{"formula": "Si", "case": "scandium in an interstitial position, charge +2, spin 1/2, about C3v symmetry, nucleus: Si with 4 Si at 2.36 Å, 4.53 Å from the atom with the most spin, mean of 3 alike", "xc": "DD-PBE0 on HSE06 geometries", "spin density integrated over the atom's Voronoi cell [electrons]": 0.006}
{"formula": "4H-SiC", "sg": "#186", "case": "boron dopant on a carbon site, 4H polytype, charge 0, spin 1/2, on the quasi-cubic site of C, about C1 symmetry, nucleus: Si with 3 C at 1.89 to 1.90 Å and 1 B at 1.92 Å, 1.92 Å from the atom with the most spin, mean of 2 alike", "xc": "PBEsol on HSE06 geometries", "spin density integrated over the atom's Voronoi cell [electrons]": 0.005}
{"formula": "alpha-quartz SiO2", "case": "hafnium dopant on a silicon site adjacent to an oxygen monovacancy, charge -1, spin 1/2, about C1 symmetry, nucleus: Si with 4 O at 1.58 to 1.63 Å, 3.23 Å from the atom with the most spin", "xc": "r2SCAN on HSE06 geometries", "remark": "a lower, rearranged state exists", "spin density integrated over the atom's Voronoi cell [electrons]": 0.009}
{"formula": "m-HfO2", "case": "nitrogen dopant on an oxygen site adjacent to a silicon dopant on a hafnium site, charge +2, spin 1/2, on the O site with 3 Hf at a mean 2.08 Å, about C1 symmetry, nucleus: Si with 4 O at 1.71 to 1.78 Å and 1 N at 1.82 Å, part of the defect, 1.82 Å from the atom with the most spin", "xc": "r2SCAN on HSE06 geometries", "spin density integrated over the atom's Voronoi cell [electrons]": -0.004}
{"formula": "beta-Si3N4", "sg": "P63/m", "case": "C on Si's site next to C on Si's site, charge -1, spin 1/2, about C1 symmetry, nucleus: Si with 4 N at 1.73 to 1.78 Å, 2.99 Å from the atom with the most spin", "xc": "DD-PBE0 on HSE06 geometries", "remark": "this charge is never the stable one", "spin density integrated over the atom's Voronoi cell [electrons]": 0.014}